{"formula": "aniline adsorbed on bare tetragonal SrTiO3(001), TiO2-ended", "case": "coverage 0.83 per nm², intact", "xc": "rev-vdW-DF2//r2SCAN+rVV10", "remark": "the real surface's reconstruction is left out", "adsorption energy (negative if bound) [eV]": -1.32}
{"formula": "TiN(100) with 3 Cl substituted for each N at 1.4 per nm², from the bare surface", "case": "recoil ejection of TiCl from the surface, kick along the outward normal to the group TiCl as a whole with ligands that it shared with its neighbours, which has 4 Ti-N and 3 Cl-Ti bonds to the surface and whose Ti lies 2.53 Å below the highest atom, 0.71 nm² cell at 0 K, one trajectory after a recoil of 9.946 eV, the departing fragment being the kicked atoms with any ligands that hung on them, less any that have broken away", "xc": "r2SCAN molecular dynamics", "force pulling the departing fragment back (at 12.54 fs) [eV/Å]": 3.22, "force pulling the departing fragment back (at 22.66 fs) [eV/Å]": 2.43, "force pulling the departing fragment back (at 36.06 fs) [eV/Å]": 2.72, "force pulling the departing fragment back (at 51.05 fs) [eV/Å]": 2.04, "force pulling the departing fragment back (at 66.98 fs) [eV/Å]": 1.18, "force pulling the departing fragment back (at 83.24 fs) [eV/Å]": 0.71}
{"formula": "substitutional C on an O site with added H near the amorphous Al2O3/amorphous In3GaZn2O8 interface", "case": "0.3 Å into the amorphous Al2O3 from interface 1", "xc": "HISS", "remark": "one site in one model; includes a wider rearrangement of the stack; not checked against measurements", "binding energy (positive if bound) relative to a free H atom (charge +4 before and after) [eV]": 2.05, "binding energy (positive if bound) relative to a free H atom (charge +2 before and after) [eV]": 2.52, "binding energy (positive if bound) relative to a free H atom (charge 0 before and after) [eV]": 2.77}
{"formula": "initially bare Al(111), then modified (added F: 14.5 per nm²)", "case": "recoil ejection of F from the surface, kick along the outward normal to the F atom, which has 1 F-Al bond to the surface and is outermost, 0.83 nm² cell at 0 K, one trajectory after a recoil of 8.851 eV", "xc": "r2SCAN molecular dynamics", "kinetic energy of the F along the normal (at 5.89 fs) [eV]": 7.11, "kinetic energy of the F along the normal (at 12.73 fs) [eV]": 4.90, "kinetic energy of the F along the normal (at 19.51 fs) [eV]": 3.47, "kinetic energy of the F along the normal (at 29.21 fs) [eV]": 2.41, "kinetic energy of the F along the normal (at 40.44 fs) [eV]": 1.89, "kinetic energy of the F along the normal (at 52.71 fs) [eV]": 1.66}
{"formula": "wurtzite ZnO", "case": "copper-lithium pair (Cu_{Zn}–Li_{i}), charge +1, C1 symmetry, atom: the defect's Li, with 3 O, 1 Cu and 5 Zn as neighbours", "xc": "r2SCAN", "on-site force constant (stiffest axis, with all other atoms held) [eV/Å²]": 6.98, "on-site force constant (middle axis, with all other atoms held) [eV/Å²]": 4.89, "on-site force constant (softest axis, with all other atoms held) [eV/Å²]": 3.65}
{"formula": "Ta", "sg": "Im-3m, no. 229", "case": "vacancy-assisted diffusion of substitutional indium on tantalum sites, path: the lowest for long-range travel", "xc": "RPBE", "remark": "a rival form or path lies close; the same calculation in PBEsol missed its lab check", "lowest principal value of the saddle's elastic dipole less the ground state's orientation average (positive if it expands the crystal) [eV]": -3.4, "middle principal value of the saddle's elastic dipole less the ground state's orientation average (positive if it expands the crystal) [eV]": 2.3, "highest principal value of the saddle's elastic dipole less the ground state's orientation average (positive if it expands the crystal) [eV]": 2.4}
{"formula": "1L h-BN", "case": "reaction ZnEt2 → ZnEt* + Et* (dissociative adsorption), 1.35 nm² cell", "xc": "transition-state theory on rev-vdW-DF2//r2SCAN+rVV10", "remark": "r2SCAN+rVV10 missed its lab check on barriers", "log10 of the rate constant of crossing the barrier in s⁻¹ (from the adsorbed state, 300 °C)": -0.9, "log10 of the rate constant of crossing the barrier in s⁻¹ (from the adsorbed state, 400 °C)": 1.0}
{"formula": "gallium zinc oxide (amorphous, 1 Ga per 5 Zn)", "case": "Zn atom (bonded to 4 O; 3.92 Å from the defect) at an O vacancy holding two H (charge 0; as two H on metals; the missing O was bonded to 1 Ga and 3 Zn; nearest metals Zn at 1.6 Å, Ga at 2.0 Å, Zn at 2.2 Å, Zn at 2.3 Å and Ga at 3.3 Å)", "xc": "r2SCAN", "remark": "such values missed their lab check; a learned potential made the glass; the sign means little, as η is near 1", "quadrupole coupling C_Q of ⁶⁷Zn [MHz]": -12.6, "field-gradient asymmetry η": 0.91}
{"formula": "gallium zinc oxide (amorphous, 1 Ga per 2 Zn)", "case": "O atom (neighbours Zn at 1.90 Å (which has 4 O), Zn at 1.96 Å (4 O), Zn at 2.03 Å (3 O), Zn at 2.20 Å (4 O); 2.67 Å from the defect) at an O vacancy with one H 2.8 Å away (charge -1; as H on metal; the missing O was bonded to 3 Ga; the metals nearest to the vacant site are Ga at 1.5 Å, Ga at 1.6 Å, Ga at 2.5 Å, Zn at 3.3 Å and Zn at 3.7 Å)", "xc": "LAK ΔSCF on r2SCAN geometries", "remark": "not checked against measurements; a learned potential made the glass; metals trap two of the electrons, and in HSE06 such forms are almost never as stable as charge +1; without the cell's charged background, about 0.2 eV higher per unit of positive charge", "core-level O 1s binding-energy shift (relative to its element's mean in the defect-free film) [eV]": -0.49}
{"formula": "pristine anatase TiO2(101)", "case": "S atom (bonded to H and C, and to Ti of the surface; donating an H bond to O) of intact adsorbed BuSH, coverage 0.86 per nm²", "xc": "PBEsol ΔSCF on r2SCAN+rVV10 geometries", "remark": "its lab check passed, but had no case like this", "core-level S 2p3/2 binding energy (from the vacuum level of the adsorbate-free surface, calibrated to one measured line) [eV]": 168.83}
{"formula": "amorphous In-Ga-Zn-O (In:Ga:Zn = 1:3:6)", "case": "H atom (neighbours Zn at 1.61 Å (which has 3 O), Zn at 1.87 Å (4 O); nearest O at 2.69 and 2.83 Å) at an O vacancy holding one H (charge -1; as H on metal; the missing O was bonded to 2 Ga and 2 Zn; nearest metals Zn at 1.8 Å, Zn at 2.2 Å, Ga at 2.7 Å, Ga at 3.1 Å and Ga at 3.4 Å)", "xc": "r2SCAN", "remark": "such values missed their lab check, which had only other elements; a learned potential made the glass; it may ionize in a larger cell; metals trap two of the electrons, and in HSE06 such forms are almost never as stable as charge +1", "quadrupole coupling C_Q of ²H [MHz]": 0.069, "field-gradient asymmetry η": 0.11}
{"formula": "dissociation of adsorbed RhCl(CO)2 to adsorbed RhCl(CO) and CO on the Rh(111) surface with C2H5 preadsorbed at a coverage of 5.0 nm⁻²", "case": "1.01 nm² cell", "xc": "rev-vdW-DF2", "remark": "the saddle has no imaginary mode on a rigid slab", "Rh-O distance in the transition state (breaking bond) [Å]": 2.40, "net Bader charge on the adsorbate in the transition state [e]": -0.78, "zero-point correction to the forward barrier [eV]": -0.03}